formula; space group; functional; largest on-site spin moment (sphere-integrated) [μ_B]; average spin splitting within 1 eV below the valence band maximum [eV]; avg. spin splitting (CBM to CBM + 1 eV) [eV]; energy difference E_non-AM − E_AM between the most stable non-altermagnetic and altermagnetic orders [meV per magnetic atom]
PbMoF5; C2/c; r2SCAN+U; 1.72; 0.006; 0.050; -0.2